Simulation summary

Task: estimate the Boltzmann equation in r²SCAN result for Mo<sub>5</sub>Cu<sub>4</sub>O<sub>17</sub> (P-1, #2).
Answer: off-diagonal fraction κ<sub>OD</sub>/κ<sub>L</sub> at 300 K (BTE, r2SCAN) 35.16 % and r2SCAN average phonon linewidth-to-frequency ratio at 300 K 4.9 %

Task: estimate the Boltzmann equation in r²SCAN result for CdBe2Te3 (Cc).
Answer: off-diagonal fraction κ<sub>OD</sub>/κ<sub>L</sub> at 300 K (BTE, r2SCAN) 1.15 %, r2SCAN Boltzmann-transport lattice thermal conductivity anisotropy (highest/lowest direction) at 300 K 1.14, lattice thermal conductivity along the least conductive direction at 300 K (BTE, r2SCAN) 7.09 W/m-K, average frequency-normalised phonon linewidth at 300 K (Boltzmann transport, r2SCAN) 0.77 % and BTE-calculated mean phonon thermal conductivity κ<sub>ph</sub> at 300 K using the r²SCAN functional 7.50 W/m-K

Q: What does Boltzmann equation in r²SCAN give for WAl<sub>2</sub>O<sub>6</sub> (P4<sub>2</sub>/mnm, #136)?
A: The off-diagonal fraction κ<sub>OD</sub>/κ<sub>L</sub> at 300 K (BTE, r2SCAN) is 4.23 %, the r2SCAN Boltzmann-transport lattice thermal conductivity anisotropy (highest/lowest direction) at 300 K is 1.18, the minimum over directions of the r2SCAN lattice thermal conductivity (LTC) at 300 K is 12.3 W/m-K, the average frequency-normalised phonon linewidth at 300 K (Boltzmann transport, r2SCAN) is 1.47 % and the BTE-calculated mean phonon thermal conductivity κ<sub>ph</sub> at 300 K using the r²SCAN functional is 13.80 W/m-K.

Q: What does Boltzmann equation in r²SCAN+rVV10 give for AgGa3As2Se2 (P-4m2)?
A: The off-diagonal fraction κ<sub>OD</sub>/κ<sub>L</sub> at 300 K (BTE, r2SCAN) is 5.38 %, the lattice thermal conductivity anisotropy κ<sub>max</sub>/κ<sub>min</sub> at 300 K (dispersion-corrected r2SCAN) is 3.53, the κ<sub>lat</sub> along the lowest-conductivity axis (T = 300 K, r2SCAN+rVV10) is 0.85 W/m-K, the mean phonon Γ/ω (r2SCAN+vdW, 300 K) is 3.0 % and the BTE-calculated mean phonon thermal conductivity κ<sub>ph</sub> at 300 K using the r²SCAN functional is 2.29 W/m-K.